Simulation summary

1. Hf2TaGe2 (P4/mbm): SevenNet-0 (machine-learned potential) average volume per atom 18 Å³ per atom
2. NbSiSe (P4/nmm): r2SCAN+D3(BJ) average volume per atom 18 Å³ per atom